## monoclinic HfO2 [P21/c], interstitial H next to interstitial N, net spin 0 μB at charge +2 and 1 μB at charge +1, in a metastable form at charge +1
HISS results
remark: one charge is never the lowest (negative U)
mass-weighted displacement ΔQ between the charge states (+2/+1): 2.67 amu^½ Å
largest displacement of an atom between the charge states (+2/+1): 0.18 Å